Calculated properties

HSE06 predicts that interstitial O near the interface of SiO2 on Si0.75Ge0.25(110) strained to Si (8.7 Å into the Si0.75Ge0.25 from interface 1, bonded to 2 Si at charge 0) (remark: one site in one model; shallow levels aren't counted) has an equilibrium defect charge state across the full band gap of Si0.75Ge0.25 of 0.00 e.